Simulation summary

Q: What does r2SCAN+rVV10 give for trigonal Bi₄GeS₇ (0001) (space group P-3m1) (S-terminated, with Bi, S and Ge beneath, from the bulk band edges)?
A: The E_vac − E_CBM is 5.23 eV.

Task: estimate the r2SCAN meta-GGA result for hexagonal CoNb₄S₈ (10-11) (space group P6₃/mmc) (terminated by half a plane of S, with Co, 2 S, 2 S and 4 Nb beneath).
Answer: electron work function 5.51 eV

Q: What does r2SCAN+rVV10 give for orthorhombic inverse perovskite Sr₃SiO (010) (terminated by half a plane of Sr, with O beneath)?
A: The electron work function is 2.06 eV.

Q: What does r2SCAN+U+rVV10 give for monoclinic CoCrCl₆ (space group C2)?
A: The net magnetic moment of the monolayer is 3 μB per formula unit, the vertical distance between the top and bottom atoms of a layer is 2.62 Å, the strain ε of the layer when freed from the bulk is 0.0 %, the interlayer spacing in the crystal is 5.72 Å and the minimum interlayer atom–atom distance is 3.60 Å.

Q: What does r2SCAN+rVV10 give for a random alloy of Ti3Te3Se (space group C2/m)?
A: The volume per atom is 23.5 Å³/atom.

Task: estimate the r2SCAN meta-GGA result for a P vacancy neighboring a H interstitial defect in cubic gallium phosphide (remark: v_P–H_i can rearrange into a lower defect; v_P can rearrange into a lower defect).
Answer: Eb (positive = bound) for V_P⁺¹ + Hᵢ⁺¹ → (V_P–Hᵢ)⁺² 1.35 eV, Eb (positive = bound) for V_P⁻¹ + Hᵢ⁺¹ → (V_P–Hᵢ)⁰ 2.01 eV and Eb (positive = bound) for V_P⁰ + Hᵢ⁻¹ → (V_P–Hᵢ)⁻¹ 1.99 eV

Q: What does r2SCAN meta-GGA give for the (10-10) surface of Sm3MnGaS7 (space group P63) (ending in half a plane of Mn over 2 S)?
A: The surface energy γ is 0.73 J m-2.

Task: estimate the r2SCAN+rVV10 result for tetragonal AgMg₂AlSe₄ (space group I-42m).
Answer: computed direct gap Eg^dir 2.45 eV

Q: What does r2SCAN+rVV10 give for trigonal GeSb₄Te₄ (0001) (space group P-3m1) (Sb-terminated, with Sb beneath and, on the other side, Te-terminated, with Sb beneath)?
A: The mean surface excess energy per unit area is 0.20 J m-2 and the tensile surface stress averaged over both faces and all in-plane directions is 0.7 N/m.

Task: estimate the r2SCAN with HSE06 band edges result for a Li substitutional on Ag in monoclinic silver carbonate (in equilibrium with the host's decomposition products).
Answer: E_f(q = 0, EF = E_VBM) 0.41 eV

Task: estimate the r2SCAN meta-GGA result for monoclinic ZnBe₂Te₃ (101) (space group Cc) (Te-terminated, with ZnBe₂Te beneath, from the bulk band edges).
Answer: E_vac − E_CBM 2.97 eV

Task: estimate the r2SCAN+U result for kotoite-type nickel orthoborate (001) (Ni-terminated, with 2 O beneath, from the bulk band edges).
Answer: ionization energy 6.11 eV